We ran HSE06 hybrid DFT on K$_{4}$Li$_{8}$Bi$_{3}$Sb (potassium lithium bismuth antimonide) [Pm-3m] and found that its net magnetization is 0.00 Bohr magnetons per atom.